LiSr₂(SO₄)₂(OH) (space group P3₁) | r2SCAN | net spin moment 0.00 μB per atom